DFT results

[HISS] Ge on Si's site near the interface of SiO2 on Si0.75Ge0.25(110) strained to Si, 5.0 Å from interface 1 in a-SiO2, coordinated by 4 O (remark: one site in one model; shallow levels aren't counted): defect charge q stable over the whole Si0.75Ge0.25 bandgap = 0.00 e